Computed values

Q: What does DFT-r2SCAN give for LaCN in C2/m?
A: The calculated band gap is 0.3 eV.

Q: What does rev-vdW-DF2 give for ordered Hf<sub>0.5</sub>Zr<sub>0.5</sub>Se<sub>1.5</sub>Te<sub>0.5</sub> in P3m1, No. 156?
A: The density of states within about 0.2 eV of the Fermi level is 0.204 states/eV per atom.

Task: estimate the PET-MAD-S 1.6 (machine-learned potential) result for ordered Sn<sub>0.25</sub>Ge<sub>0.75</sub>O<sub>2</sub> in Pmmm, No. 47 (-3% biaxial strain parallel to (001)).
Answer: energy relative to the unstrained cell 40.83 meV/atom and mean in-plane stress, positive in tension -23.29 GPa

Q: What does DFT-PBE give for Pd3AgCu2Sn2 in Pm?
A: The density of states within about 0.2 eV of the Fermi level is 0.382 states/eV per atom.

Task: estimate the DFT (LDA) result for the Fe-Co-Pd-Ni compound Fe<sub>2</sub>CoPd<sub>3</sub>Ni<sub>2</sub> in Pmmm, No. 47.
Answer: lattice constant a 3.573 Å, lattice constant b 3.707 Å, lattice constant c 7.233 Å, density 10.53 g/cm³ and mean distance to the nearest neighbour 2.504 Å

Q: What does DFT-PBEsol give for HfWCAl in R3m, No. 160?
A: The volume is 15 Å³/atom.

Q: What does SevenNet-l3i5 (machine-learned potential) give for the calcium magnesium germanide CaMgGe in F-43m, No. 216?
A: The formation energy is -0.5 eV/atom.

Task: estimate the DFT (LDA) result for the lithium nickel palladium arsenide Li<sub>4</sub>NiPdAs<sub>4</sub> in C2/m, No. 12 (-0.5% biaxial strain parallel to (001)).
Answer: density of states within about 0.2 eV of the Fermi level 0.203 states/eV per atom, energy relative to the unstrained cell 0.342 meV/atom and mean in-plane stress, positive in tension -0.660 GPa

Q: What does DFT-PBEsol give for the manganese sulfide MnS in P6<sub>3</sub>/mmc, No. 194 (remark: not the ground state)?
A: The mean Fermi velocity is 3.797 10⁵ m/s and the spin polarisation near the Fermi level is -20.85 %.

Q: What does rVV10+SOC give for ordered W<sub>0.25</sub>Mo<sub>0.75</sub>Se<sub>2</sub> in P-6m2, No. 187 (remark: doubtful: it includes the strain energy of another functional's geometry)?
A: The formation energy is -0.6 eV/atom.

Q: What does DFT-r2SCAN give for ordered Sn<sub>0.5</sub>Ge<sub>0.5</sub>O<sub>2</sub> in P-42<sub>1</sub>m, No. 113?
A: The shear modulus (Hill average) is 118.1 GPa, the Young's modulus (Hill average) is 301.2 GPa, the elastic constant C11 is 283.0 GPa, the elastic constant C12 is 174.1 GPa, the elastic constant C13 is 161.3 GPa and the elastic constant C33 is 507.4 GPa.

Task: estimate the DFT-PBEsol result for Al<sub>2</sub>GaP<sub>2</sub>Sb in P3m1, No. 156 (in the GaAl<sub>2</sub>P<sub>2</sub>As lattice) (remark: doubtful: the gap is so narrow that the bands may be crossed or inverted).
Answer: calculated smallest direct gap 0.112 eV

Q: What does GFN1-xTB (tight binding) give for the indium gallium yttrium nitride In<sub>4</sub>GaYN<sub>6</sub> in Cm, No. 8?
A: The volume is 13 Å³/atom.

Q: What does DFT-PBEsol give for cubic ZnTe?
A: The hole mass (harmonic mean over directions) is 0.185 m_e.
Experiment gives it a hole mass of 0.6 m_e (zincblende).

Q: What does PET-OMat-S (machine-learned potential) give for VFe2Al in I4/mmm (on the lattice of MnFe2Al)?
A: The elastic constant C44 is 136.1 GPa, the Poisson's ratio (Hill average) is 0.244, the longitudinal speed of sound in a polycrystal is 7.710 km/s, the transverse speed of sound in a polycrystal is 4.486 km/s and the elastic Debye temperature is 657.1 K.

Q: What does DFT-PBEsol give for the indium telluride InTe in Pm-3m, No. 221?
A: The mean Fermi velocity is 8.050 10⁵ m/s.

Q: What does DFT-PBE give for ordered In<sub>0.25</sub>Ga<sub>0.5</sub>Al<sub>0.25</sub>Sb in R3m, No. 160?
A: The formation energy is -0.1 eV/atom.

Task: estimate the PBE0@PBE result for spinel ZnIn2O4 in Fd-3m (+2% uniaxial strain along [110]).
Answer: calculated smallest direct gap 3.540 eV

Task: estimate the DFT-HSE06 result for the titanium vanadium oxide Ti<sub>3</sub>VO<sub>8</sub> in P6<sub>3</sub>mc, No. 186 (remark: doubtful: the k-points may have missed a band edge, or a crossing of bands).
Answer: calculated band gap 0.2 eV

Q: What does DFT-r2SCAN give for the tantalum arsenide TaAs in P6<sub>3</sub>mc, No. 186?
A: The density is 11.43 g/cm³, the mean distance to the nearest neighbour is 2.604 Å, the lattice constant a is 3.050 Å, the lattice constant c is 9.227 Å and the mean distance from the As site to its 4 nearest neighbours is 2.655 Å.

Q: What does GW (G₀W₀@PBE) give for CsGeBrI<sub>2</sub> in Cm, No. 8?
A: The calculated band gap is 1.3 eV.

Task: estimate the LAK result for AlB<sub>3</sub>N<sub>4</sub> in R3m, No. 160 (at 1.5 GPa).
Answer: electron effective mass 0.48 m_e

Q: What does HSE06@PBE give for the calcium aluminum hafnium oxide CaAl<sub>2</sub>HfO<sub>6</sub> in Imm2, No. 44 (under uniaxial strain of +2.4% in the [100] direction, other dimensions fixed)?
A: The calculated smallest direct gap is 6.012 eV.

Task: estimate the DFT-PBE result for the titanium nickel boride Ti<sub>2</sub>Ni<sub>21</sub>B<sub>6</sub> in Fm-3m, No. 225.
Answer: largest spin moment on one atom 0.000 μB

Q: What does DFT-PBE give for ordered Hf<sub>0.25</sub>Zr<sub>0.75</sub>O<sub>2</sub> in P-4m2, No. 115 (under uniaxial strain of +3.6% in the [001] direction)?
A: The mean transverse strain is -0.319 %.

Task: estimate the rev-vdW-DF2 result for PbGe<sub>5</sub>C<sub>2</sub> in P3m1, No. 156.
Answer: formation energy 0.4 eV/atom

Task: estimate the PBEsol+U result for the scandium bismuth iron oxide ScBi<sub>2</sub>FeO<sub>6</sub> in R3, No. 146 (+2.25% biaxial strain parallel to (0001)) (remark: not the ground state).
Answer: calculated band gap 2.1 eV

Task: estimate the MACE-MPA-0 (machine-learned potential) result for TiSc<sub>2</sub>SiO<sub>7</sub> in Cm, No. 8.
Answer: volume 13 Å³/atom

Q: What does DFT-r2SCAN give for ordered NiSi<sub>0.25</sub>Ge<sub>0.75</sub> in Pmn2<sub>1</sub>, No. 31?
A: The density of states within about 0.4 eV of the Fermi level is 0.294 states/eV per atom.

Task: estimate the DFT (LDA) result for LaFe5 in P6/mmm (remark: doubtful: it includes the strain energy of another functional's geometry).
Answer: formation energy 0.2 eV/atom

Q: What does RPBE give for a sheet of Ni<sub>2</sub>PClBr<sub>2</sub> (uniaxial ΔL/L<sub>0</sub> = -1.5% along the in-plane direction orthogonal to a shortest lattice vector) (remark: doubtful)?
A: The energy relative to the unstrained cell is 1.114 meV/atom.

Q: What does DFT-PBEsol give for the scandium gallium aluminum oxide ScGaAl<sub>2</sub>O<sub>6</sub> in Cm, No. 8 (in the GdGaAl<sub>2</sub>O<sub>6</sub> lattice)?
A: The calculated band gap is 3.1 eV.